DFT results

Crystal; Symmetry; Functional; Remark; Mean electron mass [m_e]
NaKO; Cmce, #64; r2SCAN; -; 0.41
Nb2Ru3Sn2; R3m; r2SCAN; doubtful: the gap is so narrow that the bands may be inverted; 0.27
SrBi2ZrO6; R3; r2SCAN; -; 1.05
ZnLuAsO; P4/nmm, #129; r2SCAN; -; 0.28